DFT results

Within rev-vdW-DF2, the band of the Si-O stretch of OH bonded to Si (mixed with the motion of the slab's own bonds; one mode per cell) at the reacting site before the step O-HfCl3* + H2Se → O-HfCl2(SeH)* + HCl (earlier: HfCl4 binds at O-H and loses Cl as HCl) on OH-terminated α-cristobalite SiO2(101) with 4.9 single Si-OH groups per nm² (simulation cell of 1.6 nm²) is found to have a mean bond distance of the stretching bonds of 1.633 angstrom.